Simulation summary

the reaction HCOOH* → CHOH* + O* on Mo(110) precovered with 5.3 Br per nm², 1.12 nm² cell / RPBE//rev-vdW-DF2 (remark: the barrier may be too high, as the path starts above the reactants' lowest state) / ETS(covered) − ETS(clean), both relative to the gas phase 0.73 eV
the reaction RuCp2* → Ru(Cp)* + (Cp)* on Ru(0001) precovered with 5.0 O per nm², 1.59 nm² cell / RPBE//rev-vdW-DF2 (remark: DFT didn't follow the whole path; the clean surface's value is doubtful) / ETS(covered) − ETS(clean), both relative to the gas phase 0.46 eV
reaction Ni(CH2CHCH2)(Cp)* → Ni(cyclo[CCHCHCHCH])(CH2CHCH2)* + H* on Al/Ni-terminated NiAl(110) precovered with 12.8 Al per nm², periodic surface cell of 0.94 square nanometres / rev-vdW-DF2 (remark: this method missed its lab check on clean surfaces' barriers; it binds differently on the clean surface) / ETS(covered) − ETS(clean), both relative to the gas phase 0.17 eV
the reaction Cu(dmap)2* → Cu(CH3N(CH3)CH2CH(CH2)O)(dmap)* + H* on Al-terminated θ-CuAl2(001) precovered with 1.1 dmap per nm², 1.83 nm² cell, dmap: 1-dimethylamino-2-propoxide / RPBE//rev-vdW-DF2 (remark: the surface itself rearranges; it binds differently on the clean surface) / ETS(covered) − ETS(clean), both relative to the gas phase 1.03 eV
dissociation of adsorbed RhF into adsorbed Rh and F on Rh(111) with 23.8 preadsorbed B atoms per nm², periodic surface cell of 1.01 square nanometres / rev-vdW-DF2 (remark: this method missed its lab check on clean surfaces' barriers; the layer has a lower arrangement that the search missed; the saddle has no imaginary mode on a rigid slab; the surface itself rearranges; counts from the reactant's rearranged layer) / ETS(covered) − ETS(clean), both relative to the gas phase -2.51 eV
O loss from CO2* to give CO* and O* on the Si-terminated (112) facet of tetragonal-phase MoSi2 already covered by 12.1 O adatoms per nm², periodic surface cell of 1.24 square nanometres / RPBE//rev-vdW-DF2 (remark: the layer has a lower arrangement that the search missed; the barrier may be too high, as the path starts above the reactants' lowest state; the surface itself rearranges; the layer rearranges into a higher form than its reference, and a lower one may exist; may include a further rebuilding of the surface; it binds differently on the clean surface) / ETS(covered) − ETS(clean), both relative to the gas phase 0.82 eV
surface reaction NH3* → NH2* + H* over Ir(111) in the presence of 3.1 adsorbed acac groups per nm², 1.61 nm² cell, acac: acetylacetonate / rev-vdW-DF2 (remark: this method missed its lab check on clean surfaces' barriers; the layer has a lower arrangement that the search missed; the layer rearranges into a lower form than its reference; the search may have missed a lower arrangement of the layer; the clean surface's cell may differ in width) / ETS(covered) − ETS(clean), both relative to the gas phase 0.37 eV
reaction CHC* → CH* + C* on Al/Sc-terminated Al3Sc(111) precovered with 13.8 N per nm², periodic surface cell of 1.16 square nanometres / optB88-vdW//rev-vdW-DF2 (remark: the same calculation in rev-vdW-DF2 missed its lab check on clean surfaces' barriers; the layer has a lower arrangement that the search missed; the barrier may be too high, as the path starts above the reactants' lowest state; the surface itself rearranges; counts from the reactant's rearranged layer; the top may be too high, as its layer is in a higher form than the reactant's; the layer is metastable) / ETS(covered) − ETS(clean), both relative to the gas phase 2.01 eV
reaction CH* → C* + H* on Ni/Si-terminated NiSi(111) precovered with 7.8 Si per nm², periodic surface cell of 1.16 square nanometres / r²SCAN+rVV10//rev-vdW-DF2 (remark: the same calculation in rev-vdW-DF2 missed its lab check on clean surfaces' barriers) / ETS(covered) − ETS(clean), both relative to the gas phase 0.04 eV